crystal  space group  method  volume per atom [Å3/atom]
ZrUFrTe5  Pmma, #51  r2SCAN+rVV10  35.5
KCdI2Br  P21/m  r2SCAN+rVV10  36.7
Ca5Al  Cmmm  DFT (r2SCAN)  35.2
PdCuSe4  C2/m, #12  DFT (r2SCAN)  19.5
La4CuGa12  Im-3m  DFT (r2SCAN)  20.8
IrI3  C2/m, #12  r2SCAN+rVV10  32.8
NaInPO4F  C2/c, #15  DFT (r2SCAN)  12.6
La2Pt3Al4Sn  P-4m2  DFT (r2SCAN)  20.4
PdSrGe  P2_1/c, #14  DFT (r2SCAN)  23.6
Ga2AgY  Cmcm, #63  DFT (r2SCAN)  19.3
KAsBrF3  P-1, #2  DFT (r2SCAN)  20.3
Co2YLaO6  Pmc2_1, #26  r2SCAN+U  10.7
Rh3U3Sb4  I-43d, #220  DFT (r2SCAN)  22.6
ZnMgSc3  Cmcm, #63  DFT (r2SCAN)  21.6
La23Mg4Ni7  P63mc  DFT (r2SCAN)  29.9
SrPdPt2Si2  P-3m1  DFT (r2SCAN)  18.5
Au2CuRb3Cl9  P-3m1, #164  r2SCAN+rVV10  24.6
Ta3RhPt2  P4/mmm  DFT (r2SCAN)  15.9
PbAu2Sr2  Cmmm, #65  DFT (r2SCAN)  28.6
AuAg2Pt3  P-3m1, #164  DFT (r2SCAN)  16.1
SnV6Sb  Pm-3, #200  DFT (r2SCAN)  14.9
Sr2NiRhGa4  Amm2  DFT (r2SCAN)  20.7
InRh4MgSc2  R-3m, #166  DFT (r2SCAN)  16.0
MoTmO4  C2/c, #15  r2SCAN+U  11.7
Ho5S7  C2/m, #12  DFT (r2SCAN)  22.4
BiHgSrK  F-43m, #216  r2SCAN+rVV10  33.5
La6CrSn2S14  P1  DFT (r2SCAN)  24.4
SrPtAg  P21/c  DFT (r2SCAN)  23.6
ScTe2  C2/m, #12  r2SCAN+rVV10  26.5
AmCuBr6  C2/m, #12  r2SCAN+rVV10  29.9
CuPt9Mo2  P4/mmm, #123  DFT (r2SCAN)  15.0
Pt2RhCo5  I4mm, #107  DFT (r2SCAN)  12.6